First-principles data

Formula & Space group & Case & Functional & Remark & Result \\
\hline
NiAs-type IrSn & - & - & TASK & - & average DOS within approximately ±0.4 eV of the Fermi level 0.367 states/eV per atom \\
Ge1 Ta2 (100) surface & Pnma, No. 62 & film thickness 13.6 Å & DFT (LDA) & doubtful: it includes the strain energy of another functional's geometry & surface energy σ 3.36 J/m^2 \\
Ga4 Hg1 Sb4 Te1 (11-20) surface & R3m, No. 160 & film thickness 6.5 Å & DFT-HSE06 & - & nearest-neighbor distance averaged over all atoms 2.651 Å; slab thickness between the outermost nuclei 4.983 Å; minimum nearest-neighbour distance 2.574 Å \\
chalcopyrite CuGaSe$_{2}$ & - & rhodium incorporated on the copper sublattice (Rh$_\text{Cu}$), 1 of 8 replaced & DFT-r2SCAN & - & calculated electronic gap between occupied and empty levels 0.000 eV \\
Cu2 Ga1 Hf2 & P4/mbm, No. 127 & neutral native copper interstitial (Cu$_\text{i}$), 30-atom simulation cell, with respect to the elemental phases & optB86b-vdW & doubtful: it includes the strain energy of another functional's geometry & ΔE$_{f}$ 0.60 eV \\
Al4 Co8 Sc1 Zr3 & Pm-3m, No. 221 & - & DFT-HSE06 & doubtful & atomic volume 14.9 Å^3/atom \\
Mo6 Ta2 W1 & C2/m, No. 12 & - & DFT-PBEsol & - & Θ$_{D}$ (elastic) 404.5 K \\
ordered GeSe$_{0.5}$Te$_{0.5}$ (010) surface & Cm, No. 8 & film thickness 8.1 Å & DFT-PBEsol & - & ionization potential 4.74 eV \\
Ru1 Sc1 Si1 (10-10) surface & P-62m, No. 189 & film thickness 5.9 Å & DFT-HSE06 & - & average DOS within approximately ±0.2 eV of the Fermi level 0.510 states/eV per atom \\
CsCl-type CoSi & Pm-3m, No. 221 & indium incorporated on the cobalt sublattice (In$_\text{Co}$), 12.5% In doping & DFT-r2SCAN & doubtful & total spin magnetic moment of the cell 2.898 Bohr magnetons \\
Cd2 Cs2 Po2 S1 (010) surface & C2/m, No. 12 & film thickness 11.8 Å & HISS & doubtful: it includes the strain energy of another functional's geometry & surface energy σ 0.28 J/m^2 \\
Nb4W3 & - & (0001) film, about 13 Å thick ({111} on the underlying cubic axes), with Mo for the outermost W & DFT-r2SCAN & - & calculated energy band gap 0.00 eV \\
ScW & P4/nmm & (001) surface, 15.0 Å film & DFT-r2SCAN & - & calculated energy band gap 0.00 eV \\
Hf1 Se2 Sn1 Te2 & P-3m1, No. 164 & bismuth incorporated on the hafnium sublattice (Bi$_\text{Hf}$), 1 of 4 replaced & r2SCAN+rVV10 & - & average DOS within approximately ±0.4 eV of the Fermi level 0.218 states/eV per atom \\
Ag1 Cu1 Rb2 S4 Zn2 & C2/m, No. 12 & - & PET-MAD-S 1.6 (machine-learned potential) & - & v$_{t}$ (polycrystal) 1.502 km/s; Θ$_{D}$ (elastic) 173.2 K \\
La1 Rh1 Sr2 (11-20) surface & R3m, No. 160 & film thickness 4.1 Å & DFT-HSE06 & - & calculated energy band gap 0.00 eV \\
C1 Ni1 O5 & P1, No. 1 & - & TASK & doubtful: the run may have ended in a false, metastable or unconverged electronic or spin state & largest on-site spin moment 1.477 Bohr magnetons \\
MgPt2In & I4/mmm & (100) surface, 10.4 Å film & DFT (LDA) & doubtful: it includes the strain energy of another functional's geometry & surface energy σ 1.48 J/m^2 \\
Au1 Ba1 Sc1 (100) surface & P4/nmm, No. 129 & film thickness 12.0 Å & rev-vdW-DF2 & - & average DOS within approximately ±0.2 eV of the Fermi level 1.494 states/eV per atom \\
N2 Zr3 & R-3c, No. 167 & neutral nitrogen vacancy (V$_\text{N}$), 30-atom simulation cell & optB88-vdW & - & average DOS within approximately ±0.4 eV of the Fermi level 0.586 states/eV per atom \\
Mg6 Y2 Zr1 & P6/mmm, No. 191 & neutral zirconium antisite on the yttrium site (Zr$_\text{Y}$), 27-atom simulation cell, with respect to the elemental phases & PET-OMat-S (machine-learned potential) & - & ΔE$_{f}$ 0.64 eV \\
monoclinic AlNbO$_{4}$ & C2/m, No. 12 & gallium incorporated on the aluminum sublattice (Ga$_\text{Al}$), 25% Ga doping & HISS & - & calculated maximum bandgap in the neighbourhood of the Fermi energy 6.043 eV; calculated electronic gap between occupied and empty levels 6.043 eV \\
TiBr2 & C2/m & neutral Br vacancy (site 2 of 2), 36-atom cell & PBEsol+DMFT & - & largest screened d-shell local moment in the paramagnetic phase 0.609 Bohr magnetons; largest instantaneous d-shell magnetic moment 1.692 Bohr magnetons \\
Au1 Pt1 W1 & P4/nmm, No. 129 & - & BLYP & doubtful: it includes the strain energy of another functional's geometry & ΔH$_{f}$ -0.05 eV per atom \\